r²SCAN+rVV10 run on hexagonal lanthanum(0001) with a tetragonal Ti5Si4(100) overlayer finished: work of separation = 2.83 J/m², shortest distance across = 2.88 Å, contact potential = 0.54 eV
r²SCAN+rVV10 with HSE06 band edges run on δ-Ni2Si(100)/monoclinic bismuth disulfide (10-1) interface (remark: this method failed a lab check: a barrier's change between two metals on one substrate) finished: hole barrier = 0.87 eV
r²SCAN run on Ti3Nb on an a-HfO2 substrate (remark: a learned potential made the glass; this method failed a lab check: effective work function on HfO₂) finished: effective work function = 3.617 eV
dielectric-dependent PBE0 run on amorphous Ho0.7Ti0.3O1.2N0.3 on GaN (remark: a learned potential made the glass; 4f levels left out) finished: calculated insulator gap = 4.286 eV